Crystal; Symmetry; Method; Incompressibility [GPa]
monoclinic Pt3Ni5Ge3Si5; No. 8; PET-OMat-S (machine-learned potential); 153